Simulation summary

loss of one hydrogen atom from CH3* to give CH2* + H* on Rh(111) precovered with CH3 at 6.0 per nm², surface cell area 1.01 nm² | RPBE//rev-vdW-DF2 (remark: the search may have missed a lower arrangement of the layer) | intrinsic activation energy of the surface step, from the adsorbed reactant 0.23 eV | reverse reaction barrier with respect to separately adsorbed products 0.50 eV | ΔE_TS relative to the clean surface (gas-phase reference for both) 0.06 eV
reaction C2H4* → 2 CH2* on Si-terminated C54-TiSi2(111) | r²SCAN+rVV10//rev-vdW-DF2 (remark: the same calculation in rev-vdW-DF2 missed its lab check) | intrinsic activation energy of the surface step, from the adsorbed reactant 1.34 eV | E_TS − E(gas-phase reactant) 0.35 eV
breakdown of SiClCH3 already adsorbed on iridium (111) into CH3* and SiCl* | r²SCAN+rVV10//rev-vdW-DF2 (remark: the same calculation in rev-vdW-DF2 missed its lab check) | intrinsic activation energy of the surface step, from the adsorbed reactant 0.60 eV
breakdown of Mo(PF2)2(PF3) already adsorbed on molybdenum (110) into Mo(PF2)2* and PF3* | r²SCAN+rVV10//rev-vdW-DF2 (remark: the same calculation in rev-vdW-DF2 missed its lab check; a ligand is bound by another atom than usual; the saddle is mainly another motion than the bond's breaking; a reactant or product has no intact minimum; further bonds break past the saddle) | intrinsic activation energy of the surface step, from the adsorbed reactant 0.09 eV